monoclinic Pb3Zn2S2Te3 in Cm, no. 8, neutral Te vacancy defect (v_{Te}) (site 2 of 3), 30-atom supercell, referenced to the pure elements by vdW-DF-cx (remark: doubtful: it includes the strain energy of another functional's geometry) → formation energy E_f 1.58 eV